{"formula": "cesium cadmium triiodide (CsCdI3)", "sg": "P6_3/mmc", "xc": "r2SCAN+rVV10", "mass density [g cm⁻³]": 4.97, "energy relative to competing phases [meV/atom]": 5, "cohesive energy of the solid [eV per atom]": 2.43}